crystal  system  theory  remark  overall reaction energy per atom removed [eV]
LaCl3 (10-10) surface  reaction La* + 3 Cl* + PF3(g) → La vacancy + LaCl3(PF3)(g) at a top La atom (originally bonded to 8 Cl), in-plane supercell area: 1.96 nm2  RPBE//r2SCAN+rVV10  not checked against measurements  2.12
GaF3(01-12) at its sixfold site  reaction Ga* + 3 F* + 3 CH3OH(g) → Ga vacancy + Ga(OCH3)3(g) + 3 HF(g) at a top Ga atom (originally bonded to 6 F), 2.01 nm² cell  ωB97M-V//r2SCAN+rVV10  r2SCAN+rVV10 missed its lab check on which materials etch  5.18